Computed values

formula, space group, case, theory, remark, result
Al, "Fm-3m, no. 225", "free-standing wire, 0.75 nm across and running along [111],, 19 atoms per repeat, 300 K, current along the wire", PBEsol on rescaled r2SCAN geometries, not checked against measurements, ballistic conductance (Fermi level shifted by -0.2 eV) 2.05 G₀; ballistic conductance (Fermi level shifted by -0.1 eV) 3.10 G₀; ballistic conductance (Fermi level shifted by +0.1 eV) 5.10 G₀; ballistic conductance (Fermi level shifted by +0.2 eV) 3.87 G₀
Co, "P63/mmc, no. 194", "free-standing wire, 0.56 nm across and running along [10-10],, 10 atoms per repeat, 300 K, current along the wire", GGA-PBEsol, not checked against measurements; a lower magnetic state may have been missed, ballistic conductance (Fermi level shifted by -0.2 eV) 2.64 G₀; ballistic conductance (Fermi level shifted by -0.1 eV) 3.47 G₀; ballistic conductance (Fermi level shifted by +0.1 eV) 4.53 G₀; ballistic conductance (Fermi level shifted by +0.2 eV) 4.70 G₀
Nb, "Im-3m, no. 229", "free-standing wire, 1.32 nm across and running along [100],, 25 atoms per repeat, 300 K, current along the wire", r²SCAN, "not checked against measurements; magnetic here, unlike the bulk, perhaps spuriously; functionals differ widely on its moments; the k-mesh may miscount a channel", ballistic conductance 25.2 G₀; ballistic conductance per cross-sectional area 1.42 ×10¹⁵ S/m²; ratio to the bulk's ballistic conductance per area 0.742; ratio to the bulk's conductivity (at the same constant relaxation time) 0.622; share of the ballistic conductance in the majority spin channel 50 %
TaP, "I41md, no. 109", "free-standing wire, 0.77 nm across and running along [110],, 14 atoms per repeat, as Ta7P7, 300 K, current along the wire", PBEsol on rescaled r2SCAN geometries, not checked against measurements; partly reconstructed from the ideal cut, ballistic conductance 2.47 G₀; ballistic conductance per cross-sectional area 0.413 ×10¹⁵ S/m²; ratio to the bulk's ballistic conductance per area 7.62; ratio to the bulk's conductivity (at the same constant relaxation time) 4.25